First-principles data

Compound & Case & Functional & Remark & Result \\
\hline
CHCHCCHCH$_2$CHC_ads on platinum (111) & - & rev-vdW-DF2 & - & q$_{Bader}$(ads) -0.27 e; change in work function due to adsorption of one adsorbate per 1.29 nm² -1.08 eV; maximum harmonic vibrational wavenumber of the adsorbate 3032 cm^-1 \\
trimethylgallium (TMGa) on clean Nb(110) & undissociated, 0.81 molecules/nm² & r2SCAN+rVV10 & at best metastable, as a reacted form is lower in r2SCAN+rVV10 & total Bader charge summed over the adsorbate atoms, net of nuclear charge -0.80 e; change in work function on adsorption (ΔΦ) -0.44 eV \\
Si3H8 adsorbed on Si-terminated MnP-type RhSi(011) (axes b < a < c) precovered with 4.4 PF3 per nm² & surface cell area 1.58 nm² & rev-vdW-DF2 & it may split as it lands & q$_{Bader}$(ads) 0.04 e; ΔΦ$_{ads}$ 0.03 eV; maximum harmonic vibrational wavenumber of the adsorbate 2162 cm^-1 \\
Al(CH3)3 adsorbed on Rh(111) precovered with 2.5 Me-amd per nm² & 1.57 nm² cell, Me-amd: N,N'-dimethylacetamidinate & rev-vdW-DF2 & an adsorbed state may be short-lived & q$_{Bader}$(ads) 0.64 e; ΔΦ$_{ads}$ 0.09 eV; maximum harmonic vibrational wavenumber of the adsorbate 3013 cm^-1 \\
Ir(CH$_2$CHCH$_2$)(CO)_ads on iridium (100) & - & rev-vdW-DF2 & - & q$_{Bader}$(ads) -0.18 e; change in work function due to adsorption of one adsorbate per 1.19 nm² -0.50 eV; maximum harmonic vibrational wavenumber of the adsorbate 3020 cm^-1 \\
Pt(CH3)2(CO)2 adsorbed on Si-terminated PtSi(011) (axes b < a < c) precovered with 3.8 N(CH3)2 per nm² & surface cell area 1.58 nm² & rev-vdW-DF2 & - & q$_{Bader}$(ads) -1.06 e; ΔΦ$_{ads}$ 0.42 eV; maximum harmonic vibrational wavenumber of the adsorbate 3094 cm^-1 \\
HCHO adsorbed on the Ru(0001) surface precovered with 9.8 × 10^14 CO/cm² & surface cell area 1.02 nm² & rev-vdW-DF2 & - & q$_{Bader}$(ads) 0.06 e; ΔΦ$_{ads}$ -0.61 eV; maximum harmonic vibrational wavenumber of the adsorbate 3024 cm^-1 \\
SiH$_2$I$_2$ adsorbed on the clean GaAs(110) surface & undissociated, 0.74 molecules/nm² & r2SCAN+rVV10 & at best metastable, as a reacted form is lower in r2SCAN+rVV10 & total Bader charge summed over the adsorbate atoms, net of nuclear charge 0.09 e; vacuum-level change caused by the adsorbate -0.66 eV \\
Al(CH3CH(CH2)CH3)3 adsorbed on Al-terminated RuAl(100) precovered with 1.9 CH3CH(CH2)CH3 per nm² & surface cell area 1.61 nm² & rev-vdW-DF2 & - & q$_{Bader}$(ads) -0.47 e; ΔΦ$_{ads}$ -0.19 eV; maximum harmonic vibrational wavenumber of the adsorbate 3036 cm^-1 \\
octafluorocyclobutane adsorbed on bare Al(111) & undissociated, 0.91 molecules/nm² & r2SCAN+rVV10 & some Bader basins are ill defined & total Bader charge summed over the adsorbate atoms, net of nuclear charge -0.08 e \\
RhCl(CO)$_2$ on Al/Rh-terminated RhAl(110) with 4.0 preadsorbed C$_2$H$_5$ per nm² & surface cell area 1.01 nm² & rev-vdW-DF2 & - & q$_{Bader}$(ads) -1.12 e; ΔΦ$_{ads}$ 0.33 eV; maximum harmonic vibrational wavenumber of the adsorbate 2008 cm^-1 \\
BF3 adsorbed on bare monoclinic HfO2(001) & coverage 0.95 per nm², intact & r2SCAN+rVV10 & partly dissociated, with a bond stretched by over 18%; the surface is metastable, as it has a lower form; at best metastable, as a reacted form is lower in r2SCAN+rVV10; a bond of the surface opens & total Bader charge summed over the adsorbate atoms, net of nuclear charge 0.00 e; vacuum-level change caused by the adsorbate 0.58 eV \\